| compound | symmetry | case | theory | result | experimental value |
|---|---|---|---|---|---|
| rhombohedral LuGa₂AlO₆ | R3 | ordering with R3 symmetry, 100% of pairs unlike | PBE | unit-cell parameter a 5.145 Å; c-axis lattice parameter 13.90 Å; ρ 6.839 g/cm^3; average nearest-neighbour interatomic distance 1.961 Å | - |
| rhombohedral SnSiGe₂ | R-3m | +2.25% (0001) biaxial strain | PBE | unit-cell parameter a 4.242 Å; c-axis lattice parameter 41.15 Å; ρ 4.539 g/cm^3; average nearest-neighbour interatomic distance 2.533 Å; smallest first-neighbour distance of germanium 2.444 Å; longest Ge bond length in the first coordination shell 2.677 Å | - |
| monoclinic NiCuAl₂ | P2/m | -0.5% (001) biaxial strain | PBEsol | unit-cell parameter a 4.268 Å; b-axis length 2.697 Å; c-axis lattice parameter 4.699 Å; ρ 5.816 g/cm^3; average nearest-neighbour interatomic distance 2.524 Å; smallest first-neighbour distance of copper 2.524 Å | - |
| LaF3 | Pnma | - | PBE | unit-cell parameter a 6.998 Å; b-axis length 7.371 Å; c-axis lattice parameter 4.562 Å; ρ 5.529 g/cm^3; average nearest-neighbour interatomic distance 2.465 Å; smallest first-neighbour distance of lanthanum 2.462 Å | LaF3 (P-3c1): density = 5.94 g/cm³ (given as specific gravity) |
| trigonal MgZn₃O₄ | P3m1 | at 9 GPa | PBEsol | unit-cell parameter a 3.195 Å; c-axis lattice parameter 20.28 Å; ρ 5.270 g/cm^3; average nearest-neighbour interatomic distance 1.936 Å; smallest first-neighbour distance of magnesium 1.921 Å; longest Mg bond length in the first coordination shell 1.942 Å | - |
| CdZn3S3Se | P3m1 | - | PBEsol | unit-cell parameter a 3.909 Å; c-axis lattice parameter 12.91 Å; ρ 4.703 g/cm^3; average nearest-neighbour interatomic distance 2.361 Å; smallest first-neighbour distance of sulfur 2.313 Å; longest S bond length in the first coordination shell 2.513 Å | - |
| Rb2K3Cl5 | C2/m | +2% biaxial strain in the (001) plane | PBEsol | unit-cell parameter a 16.41 Å; b-axis length 5.450 Å; c-axis lattice parameter 6.486 Å; ρ 2.771 g/cm^3; average nearest-neighbour interatomic distance 3.230 Å; smallest first-neighbour distance of rubidium 3.227 Å | - |
| hexagonal Ti₄CoAlN₂ | P-6m2 | at 4.5 GPa | r²SCAN | unit-cell parameter a 2.929 Å; c-axis lattice parameter 12.96 Å; ρ 5.268 g/cm^3; average nearest-neighbour interatomic distance 2.215 Å; smallest first-neighbour distance of nitrogen 2.063 Å; longest N bond length in the first coordination shell 2.083 Å | - |
| orthorhombic HfZrNb₂Si₄ | Pmmm | - | PBEsol | unit-cell parameter a 3.693 Å; b-axis length 4.656 Å; c-axis lattice parameter 7.589 Å; ρ 7.227 g/cm^3; average nearest-neighbour interatomic distance 2.625 Å; smallest first-neighbour distance of silicon 2.602 Å | - |
| hexagonal MoRu | P-6m2 | +0.8% (0001) biaxial strain | PBEsol | unit-cell parameter a 2.762 Å; c-axis lattice parameter 4.380 Å; ρ 11.31 g/cm^3; average nearest-neighbour interatomic distance 2.709 Å; smallest first-neighbour distance of molybdenum 2.709 Å; longest Mo bond length in the first coordination shell 2.762 Å | - |
| orthorhombic Ca₃Mn₂FeGe₆ | Immm | - | PBE | unit-cell parameter a 5.528 Å; b-axis length 8.280 Å; c-axis lattice parameter 19.10 Å | - |
| ZrPtS2Se2 | - | sheet | PBE | unit-cell parameter a 3.692 Å; b-axis length 6.114 Å; average nearest-neighbour interatomic distance 2.492 Å; thickness t measured between outermost atomic centres 3.163 Å | - |
| tetragonal GeHf₅N₈ | I-4 | -2.25% (001) biaxial strain | PBE | unit-cell parameter a 7.398 Å; c-axis lattice parameter 7.578 Å; ρ 8.624 g/cm^3; average nearest-neighbour interatomic distance 1.983 Å; smallest first-neighbour distance of hafnium 2.025 Å; longest Hf bond length in the first coordination shell 2.087 Å | - |
| gamma-In₂S₃ | P-3m1 | +2% (0001) biaxial strain | PBE+D3(BJ) | unit-cell parameter a 3.884 Å; c-axis lattice parameter 8.804 Å; ρ 4.704 g/cm^3; average nearest-neighbour interatomic distance 2.601 Å; smallest first-neighbour distance of sulfur 2.538 Å; longest S bond length in the first coordination shell 2.854 Å | unstrained In2S3 (γ, P-3m1): a = 3.8, c = 9.04 Å (high-temperature modification); unstrained In2S3 (γ, layered, P-3m1): density = 4.8 g/cm³ (stabilised with Sb) |
| monoclinic Ti₂VMoN₄ | Cm | - | PBE | unit-cell parameter a 9.976 Å; b-axis length 2.963 Å; c-axis lattice parameter 5.282 Å; ρ 6.474 g/cm^3; average nearest-neighbour interatomic distance 2.044 Å; cell angle beta (conventional cell) 101.1 deg | - |
| orthorhombic PrCoSb | Amm2 | - | PBE | unit-cell parameter a 4.394 Å; b-axis length 12.69 Å; c-axis lattice parameter 7.301 Å | - |
| trigonal TiCoAl | P3m1 | - | PBE | unit-cell parameter a 2.857 Å; c-axis lattice parameter 6.095 Å; ρ 5.157 g/cm^3; average nearest-neighbour interatomic distance 2.475 Å | - |
| orthorhombic LiSbS₂ | Pmmm | - | PBEsol | unit-cell parameter a 3.489 Å; b-axis length 3.603 Å; c-axis lattice parameter 6.992 Å; ρ 3.643 g/cm^3; average nearest-neighbour interatomic distance 2.447 Å; smallest first-neighbour distance of lithium 2.404 Å | - |
| Cu4Ag2GaSn | Amm2 | -1% biaxial strain in the (010) plane | r²SCAN | unit-cell parameter a 4.241 Å; b-axis length 6.333 Å; c-axis lattice parameter 8.789 Å; ρ 9.264 g/cm^3; average nearest-neighbour interatomic distance 2.595 Å; smallest first-neighbour distance of silver 2.593 Å | - |
| ReMoS6 | P4/mmm | at 4 GPa | PBEsol | unit-cell parameter a 4.558 Å; c-axis lattice parameter 9.114 Å; ρ 4.161 g/cm^3; average nearest-neighbour interatomic distance 2.277 Å; average nearest-neighbor distance at the 6-coordinate Re site 2.277 Å | - |
| trigonal CdZn₂Te₃ | P3m1 | uniaxially strained by +1% along [1-100] | PBE | unit-cell parameter a 4.496 Å; c-axis lattice parameter 10.98 Å; ρ 5.446 g/cm^3; average nearest-neighbour interatomic distance 2.704 Å; smallest first-neighbour distance of cadmium 2.813 Å; longest Cd bond length in the first coordination shell 2.848 Å | - |
| monoclinic ScInN₂ | Cm | uniaxially strained by -0.75% along [010] | PBE | unit-cell parameter a 16.87 Å; b-axis length 3.253 Å; c-axis lattice parameter 5.676 Å; ρ 6.367 g/cm^3; average nearest-neighbour interatomic distance 2.272 Å; smallest first-neighbour distance of indium 2.323 Å | - |
| Cd2Sn2Se3S | I4/mmm | at 1 GPa | r²SCAN | unit-cell parameter a 5.792 Å; c-axis lattice parameter 11.43 Å; ρ 6.336 g/cm^3; average nearest-neighbour interatomic distance 2.832 Å; average nearest-neighbor distance at the 6-coordinate Cd site 2.883 Å | - |
| cubic Mn₃Ir₂₀B₆ | Fm-3m | - | PBE | unit-cell parameter a 11.44 Å | - |